DFT results

MAX-phase Ti₂AlN, -1.6% biaxial strain in the (0001) plane; r²SCAN; calculated band gap: 0.00 eV; vs measured: unstrained Ti2AlN (MAX phase, P63/mmc): band gap 0 eV (a metal, no gap)